First-principles data

We ran LDA on VAlO$_4$ (Fd-3m) and found that its electron effective mass is 2.68 electron masses. When GaN is calculated with LDA, the electron effective mass is 0.17 electron masses. In the lab, it shows an electron mass of 0.2 m_e (wurtzite, at band edge). We ran r²SCAN on Rb$_3$Cs$_3$TeSe$_5$ (P31m) (1 + 1 superlattice) and found that its electron effective mass is 0.42 electron masses. We ran MS0 on InSeH (Pm) and found that its electron effective mass is 0.26 electron masses. When HgCdC$_2$N$_4$ (R-3m) (2 + 2 superlattice) is calculated with HSE06, the electron effective mass is 0.81 electron masses. When Al$_2$ScLaO$_6$ (P4/mmm) (1 + 1 superlattice) is calculated with r²SCAN, the electron effective mass is 0.83 electron masses. When ZnMg$_3$S$_2$Te$_2$ (Pmm2) is calculated with PBEsol, the electron effective mass is 0.21 electron masses. We ran HSE06 on ZnCdTaN3 (Cm) (1 + 1 superlattice) and found that its electron effective mass is 0.57 electron masses. When Ga4TeSeS2 (P3m1) (3 + 3 superlattice) is calculated with GLLB-SC, the electron effective mass is 0.24 electron masses. When BiRu$_3$Ti$_2$Sb (R3m) (1 + 1 superlattice) is calculated with r²SCAN, the electron effective mass is 0.68 electron masses. When Ag$_2$CaSrAsP (P3m1) (1 + 1 superlattice) is calculated with r²SCAN, the electron effective mass is 0.04 electron masses. When CsHTe (P2$_1$/m) is calculated with LDA, the electron effective mass is 0.31 electron masses. We ran TASK on AgPN$_2$ (I-42d) and found that its electron effective mass is 0.47 electron masses. When Ag2AlGaO4 (P-3m1) (1 + 1 superlattice) is calculated with PBEsol, the electron effective mass is 0.40 electron masses. When BaHOCl (P6$_3$mc) is calculated with PBEsol+D3(BJ), the electron effective mass is 0.42 electron masses. When CdSiN$_2$ (I-42d) is calculated with LAK, the electron effective mass is 0.33 electron masses. We ran PBEsol on BaCaSeTe (P21/m) (remark: doubtful) and found that its electron effective mass is 0.37 electron masses. We ran PBEsol on Ga$_2$ZnS$_4$ (P-42m) and found that its electron effective mass is 0.22 electron masses. When PtNiO$_4$ (P-3m1) (4 + 4 superlattice) is calculated with r²SCAN, the electron effective mass is 1.18 electron masses. When Nb$_2$KRbO$_6$ (Amm2) (1 + 1 superlattice) is calculated with PBEsol, the electron effective mass is 0.51 electron masses. We ran LDA+U on CdMnCs$_2$Br$_6$ (P-6m2) (2 + 2 superlattice) (remark: not the ground state) and found that its electron effective mass is 0.34 electron masses. When AuCsTe (Cmcm) is calculated with PBEsol, the electron effective mass is 0.45 electron masses. When Bi2TaNbO8 (P-1) (2 + 2 superlattice) is calculated with r²SCAN (remark: doubtful), the electron effective mass is 1.80 electron masses. We ran LAK on ordered Si$_{0.5}$Ge$_{0.5}$O$_2$ (I-4) (3 + 3 superlattice) and found that its electron effective mass is 0.59 electron masses.